formula, space group, functional, result
La4 Mg3 Rh2, P2/m, r²SCAN, single-crystal elastic constant C44 26.1 GPa; single-crystal elastic constant C55 24.4 GPa; single-crystal elastic constant C66 23.6 GPa; single-crystal elastic constant C15 3.6 GPa; single-crystal elastic constant C25 2.1 GPa; single-crystal elastic constant C35 2.2 GPa
Sb1 V2, I4/mmm, r²SCAN, single-crystal elastic constant C11 176 GPa; single-crystal elastic constant C12 37.6 GPa; single-crystal elastic constant C13 44.6 GPa; single-crystal elastic constant C33 195 GPa; single-crystal elastic constant C44 36.8 GPa; single-crystal elastic constant C66 73.9 GPa
Mo1 Ta3 W1, P-1, r²SCAN, single-crystal elastic constant C45 3.0 GPa; single-crystal elastic constant C46 -0.4 GPa; single-crystal elastic constant C56 -2.3 GPa
Bi3IrO7, P-1, r²SCAN, single-crystal elastic constant C45 -16.1 GPa; single-crystal elastic constant C46 -4.9 GPa; single-crystal elastic constant C56 4.2 GPa